Calculated properties

- rock-salt tantalum carbide (Fm-3m), diffusion of tantalum-site niobium via tantalum vacancies, path: the lowest for long-range travel: DFT-PBEsol (remark: a rival form or path lies close; not checked against measurements) migration barrier at a hydrostatic volumetric strain of -1.5% 5.811 eV, migration barrier at a hydrostatic volumetric strain of +1.5% 5.380 eV, lowest migration barrier over all orientations under -2% biaxial strain in the (001) plane 5.698 eV, lowest migration barrier over all orientations under +2% biaxial strain in the (001) plane 4.677 eV, activation energy for migration in the most favorable orientation, uniaxially stressed along [100] to -1% strain 5.486 eV, activation energy for migration in the most favorable orientation, uniaxially stressed along [100] to +1% strain 5.392 eV
- zinc-blende GaP (F-43m), S migration by the vacancy mechanism, path: the lowest for long-range travel, on P's site, paired with a vacancy of P, charge -2: DFT-r2SCAN (remark: a rival form or path lies close; not checked against measurements) migration barrier at a hydrostatic volumetric strain of -1.5% 2.988 eV, migration barrier at a hydrostatic volumetric strain of +1.5% 3.057 eV, lowest migration barrier over all orientations under +2% biaxial strain in the (001) plane 3.069 eV, activation energy for migration in the most favorable orientation, uniaxially stressed along [110] to -1% strain 2.955 eV, activation energy for migration in the most favorable orientation, uniaxially stressed along [110] to +1% strain 2.958 eV
- alpha-quartz germanium dioxide (P3121), diffusion of interstitial indium, path: the lowest for long-range travel along one line, charge +3: DFT-r2SCAN (remark: a rival form or path lies close; an unconfirmed saddle; not checked against measurements) migration barrier at a hydrostatic volumetric strain of -1.5% 0.430 eV, migration barrier at a hydrostatic volumetric strain of +1.5% 0.435 eV, hopping barrier for (001) biaxial strain of -2% 0.421 eV, hopping barrier for (001) biaxial strain of +2% 0.395 eV, activation energy for migration in the most favorable orientation, uniaxially stressed along [100] to -1% strain 0.450 eV, activation energy for migration in the most favorable orientation, uniaxially stressed along [100] to +1% strain 0.403 eV
- wurtzite BeO (P63mc), Cd migration by the vacancy mechanism, path: the lowest for long-range travel within one plane, on Be's site, paired with a vacancy of Be, charge -2: DFT-r2SCAN (remark: a rival form or path lies close; not checked against measurements) migration barrier at a hydrostatic volumetric strain of -1.5% 2.133 eV, migration barrier at a hydrostatic volumetric strain of +1.5% 2.091 eV, hopping barrier for (001) biaxial strain of -2% 2.023 eV, hopping barrier for (001) biaxial strain of +2% 2.199 eV, activation energy for migration in the most favorable orientation, uniaxially stressed along [100] to -1% strain 2.033 eV, activation energy for migration in the most favorable orientation, uniaxially stressed along [100] to +1% strain 2.096 eV